First-principles data

Q: What does r2SCAN give for Y on Ru's site at the coherent twin boundary on (111) in Ru (Fm-3m) (remark: this method missed its lab check; the reference site may not be converged)?
A: The change in fault energy per 1% of sites, estimated for a dilute random solid solution is 8.0 mJ/m².